1. Fe3Ni (Pm-3m), on the lattice of Fe3Pd: EAM (force field) polycrystalline longitudinal elastic wave velocity v$_l$ 3.969 km/s, transverse sound velocity v$_t$ of the polycrystalline aggregate 1.969 km/s, Debye temperature Θ$_D$ from the average sound velocity 282.2 K
2. trigonal Tl$_2$Ga$_2$Se$_3$Te (P3m1, no. 156): r2SCAN+D3(BJ) atomic volume 29 A^3/atom
3. tetragonal TaVC$_2$ (P4/mmm, no. 123): r²SCAN C13 127.9 GPa, C33 709.2 GPa, C44 195.8 GPa, ν (Hill average) 0.215, polycrystalline longitudinal elastic wave velocity v$_l$ 7.748 km/s, transverse sound velocity v$_t$ of the polycrystalline aggregate 4.667 km/s
4. Pb2AlTaO6 (P4/mmm), -1% biaxial strain in the (001) plane: GLLB-SC (remark: doubtful) hole effective mass m$_h$* harmonically averaged over directions 0.682 m_0
5. rhombohedral InAlPAs (R3m, no. 160): r²SCAN computed E$_g$ 1.3 eV
6. Zr2SnTiO8 (I-42m): MACE-MPA-0 (machine-learned potential) (remark: doubtful: the cell is unstable against strain in DFT) C11 372.1 GPa, C12 134.9 GPa, C13 107.3 GPa, C33 240.2 GPa, C44 5.18 GPa
7. KAgBr2 (P-3m1): GGA-PBEsol hole effective mass m$_h$* harmonically averaged over directions 1.002 m_0
8. tetragonal ScBiO$_2$Te (I4mm, no. 107): GGA-PBEsol atomic volume 18 A^3/atom
9. cubic lithium zinc nitride (P$\bar{4}$3m, no. 215): AM05 (remark: doubtful: it includes the strain energy of another functional's geometry) energy difference ΔE with respect to the F$\bar{4}$3m ordered configuration 63.47 meV per atom
10. Rb2SnBrClI4 (I4mm): r²SCAN volumetric mass density 4.154 g cm⁻³, ⟨d$_{NN}$⟩ 2.996 angstrom, unit-cell parameter a 8.224 angstrom, length of lattice vector c 10.79 angstrom, average distance from the Rb site to its 12 nearest neighbors 4.016 angstrom
11. tetragonal ordered Ge$_{0.75}$Si$_{0.25}$ (P$\bar{4}$m2, no. 115): GGA-PBEsol Debye temperature Θ$_D$ from the average sound velocity 396.0 K
12. HgSbS2 (R-3m): GGA-PBEsol computed E$_g$ 0.0 eV
13. tetragonal SrCaTi$_2$O$_6$ (I$\bar{4}$2m, no. 121), -3.6% biaxial strain in the (001) plane: r2SCAN+D3(BJ)-ATM minimum optical phonon frequency ω$_{min}$ at the Γ point (imaginary modes negative) -136.3 cm-1, average ε$_∞$ 5.631, polarization-averaged long-wavelength refractive index 2.373, signed birefringence (n$_ε$ − n$_ω$) -0.048
14. monoclinic InGa$_5$N$_3$Sb$_3$ (Cm, no. 8): PET-OMat-S (machine-learned potential) atomic volume 21 A^3/atom
15. YSc2InN4 (P4mm), -2.25% biaxial strain in the (001) plane: GW (G0W0@PBE) computed E$_g$ 1.2 eV
16. InGaAl2P4 (R3m), -0.75% biaxial strain in the (10-10) plane: MACE-MPA-0 (machine-learned potential) strain-induced change in total energy 1.227 meV per atom, mean in-plane stress (negative in compression) -1.187 GPa